First-principles data

| Formula | Space group | Case | Functional | Remark | Result |
|---|---|---|---|---|---|
| Ga2In2Se3Te | Pm | - | PBE+D3(BJ) | doubtful: the gap is so narrow that the bands may be inverted | CBM effective mass 0.08 m_0 |
| HfNbO4 | P-4m2 | Si dopant on a Hf site (SiHf), 1 of 4 replaced | PBE | - | a-axis lattice constant 3.526 angstrom; lattice parameter c 5.177 angstrom; avg. dopant–NN distance (4 neighbors) 1.695 angstrom; relative change in mean atomic volume -2.306 % |